## Li<sub>4</sub>Cd<sub>2</sub>SiGeO<sub>8</sub> (C2, #5)
DFT (PBE) results
electron effective mass m*: 0.45 m₀